First-principles data

Q: What does r²SCAN give for ZnGe2P (Pmm2)?
A: The absorption cross section per unit volume of a small sphere in water from 400 to 700 nm is 8.8 μm²/μm³ and the absorption cross section per unit volume of a small sphere in water from 700 to 1350 nm is 8.4 μm²/μm³.